Simulation summary

According to TM, γ-O2Te in P2_12_12_1 (+4.5% shear strain between [010] and [100]) has an electron effective mass of 0.72 electron masses.
According to GGA-PBEsol, Ti2Ru2CoCuAl2 in P-4m2 (P-4m2 order with 33% unlike pairs) has a volume of 13.2 Å³ per atom.
At the DFT-LDA level, ZnCdTe2 in P-4m2 shows a calculated smallest direct gap of 0.603 eV.
According to DFT-LDA, Hf2O in P4_2/mnm has a volume of 14.7 Å³ per atom.
At the SevenNet-0 (machine-learned potential) level, Cu3F8Te in C222 (remark: doubtful: it relaxed to a cell whose proportions differ from the given one's by over 8%; without LO-TO splitting) shows a highest zone-center phonon of 420 cm⁻¹.
In experiments on NaNbO3 (Pbcm), the band gap is 3.4 eV (approximate typical value). At the GGA-PBEsol level, NaNbO3 in P4mm shows a calculated band gap of 1.69 eV.
At the HSE level, HfOs4Zn2Ge in P4/mmm shows a bulk modulus of 245 GPa.
According to SevenNet-l3i5 (machine-learned potential), HgPb2Se5Zn2 in R3m has a formation energy of -0.46 eV per atom.
According to HSE, Bi2Zn in P-3m1 (+3.6% shear strain between [1-100] and [0001]) (remark: doubtful: the cells may differ in a second way, such as a distortion that only some of them made, so their differences needn't come from the stated change) has a density of states within about 0.2 eV of the Fermi level of 0.311 states/eV per atom.
At the GGA-PBEsol level, AlNbO6Sr2 in P4/mmm shows a formation energy of -3.07 eV per atom.
According to PET-OMat-S (machine-learned potential), BiIrSbZr6 in P-62m has a bulk modulus of 108 GPa.
According to r2SCAN-L, CoO6PbRu in P-31c has a magnetic moment of 0.13 μB per atom.
At the optB86b-vdW+U+SOC level, CoGdGe3 in I4mm shows a magnetic moment of 1.40 μB per atom.
According to HSE06@PBE, Al5InSb6 in Pm (+0.5% biaxial strain in the (001) plane) has a calculated smallest direct gap of 1.738 eV.
At the GGA-PBEsol level, AlGaIn5N7 in R3m shows a hole mass (harmonic mean over directions) of 0.646 m_e.
At the HSE06+BSE level, CrH6Na3 in C2/m (-1.5% biaxial strain in the (001) plane) shows a median energy of the optical transitions of 6.085 eV.